Computed values

Calculations on the aqueous cleavage of the Ga-As bond of Ga(OH)2(H2O)-AsH2 (a cluster model of GaAs) by HBr (3 further explicit waters, etchant at 1 mol/L, its parts already together, a path on which the metal first binds the new group) with PBE0-D3(BJ)/SMD//B3LYP-D4 (remark: this method missed its lab check; the metal has fewer neighbors than in many solids, so may react far more easily than its film; the metal may hold too few waters; ωB97M-V's barriers on metals are below measured ones) yield a Gibbs energy barrier at 25 °C (largest rise from the reactants or any minimum reached first) of 68.9 kJ/mol and a log10 of the Eyring rate per bond in s⁻¹ (25 °C, 1 mol/L of preassociated etchant) of 0.7.
With ωB97M-V/C-PCM//B3LYP-D4, we obtain for the aqueous oxidation of the Ge-Ge bond of GeH2(GeH3)-GeH3 (a cluster model of germanium) by H2O2 (3 further explicit waters, etchant at 1 mol/L, one-step oxidation) (remark: this method missed its lab check; B3LYP-D4 and ωB97M-V disagree, so the saddle may be misplaced; probably too high, as this functional overestimates saddles with a long O-O bond; ωB97M-V's barriers for Ge and SiGe are far above those from measured etch rates) a Gibbs energy barrier at 25 °C (largest rise from the reactants or any minimum reached first) of 179.6 kJ/mol and a log10 of the Eyring rate per bond in s⁻¹ (25 °C, 1 mol/L of etchant) of -18.7.
With ωB97M-V/SMD//B3LYP-D4, we obtain for H3PO4-assisted hydrolysis of the Si–H bond of the silicon cluster model Si(SiH3)3-H in aqueous solution (with 3 extra water molecules treated explicitly, 1 mol L⁻¹ etchant, direct pathway involving no adduct) (remark: this method missed its lab check) a Gibbs energy barrier at 25 °C (largest rise from the reactants or any minimum reached first) of 148.3 kJ/mol, a log10 of the Eyring rate per bond in s⁻¹ (25 °C, 1 mol/L of etchant) of -13.2 and a log10 of the second-order Eyring rate constant per bond in L mol⁻¹ s⁻¹ (25 °C, dilute limit) of -13.2.
With ωB97M-V/C-PCM//B3LYP-D4, we obtain for Ge-H bond scission by HF in GeH(GeH3)2-H (a Ge model cluster) in water (no further explicit waters, etchant at 1 mol/L, direct path with no adduct) (remark: this method missed its lab check; ωB97M-V's barriers for Ge and SiGe are far above those from measured etch rates) a Gibbs energy barrier at 25 °C (largest rise from the reactants or any minimum reached first) of 183.3 kJ/mol and a log10 of the Eyring rate per bond in s⁻¹ (25 °C, 1 mol/L of etchant) of -19.3.